r2SCAN predicts that Zr2N2Po [P21/m, monoclinic] has a magnetic moment of 0.00 μB/atom.
r2SCAN+U gives Ba7Ru8O32 [P1, triclinic] (remark: the magnetic order is undecided) a magnetic moment of 0.13 μB/atom.
r2SCAN predicts that Zr3N4 [C2/m, monoclinic] has a magnetic moment of 0.00 μB/atom.
r2SCAN predicts that LiCo14Ni6 [P-3m1, trigonal] (remark: the magnetic order is undecided) has a magnetic moment of 1.40 μB/atom.
r2SCAN predicts that Y2Ni2I [P63/mmc] (remark: the magnetic order is undecided) has a magnetic moment of 0.03 μB/atom.
r2SCAN predicts that Sc3InO6 [Ibca] has a magnetic moment of 0.00 μB/atom.
r2SCAN gives Hf2N2Po [I4/mmm, tetragonal] a magnetic moment of 0.00 μB/atom.
r2SCAN+rVV10 predicts that LiMgCoO3 [C2/m] has a magnetic moment of 0.00 μB/atom.
r2SCAN gives CuAl3As2Se2 [P-4m2] a magnetic moment of 0.00 μB/atom.
r2SCAN predicts that Ca3MgO [Pm-3m, cubic] has a magnetic moment of 0.00 μB/atom.
r2SCAN predicts that Ca9As2S6 [P-31m, trigonal] has a magnetic moment of 0.00 μB/atom.
PBEsol gives TmMg7B16 [P6/mmm, hexagonal] (remark: 4f moments left out) a magnetic moment of 0.00 μB/atom.
r2SCAN predicts that Mn2Ni3In [P-3m1, trigonal] has a magnetic moment of 1.61 μB/atom.
r2SCAN+rVV10 predicts that Al4(P2S6)3 [C2] has a magnetic moment of 0.00 μB/atom.
r2SCANh gives CaMn2O4 [Fddd, orthorhombic] a magnetic moment of 0.00 μB/atom.
r2SCAN predicts that TlHf21Sb13N15 [R3] has a magnetic moment of 0.00 μB/atom.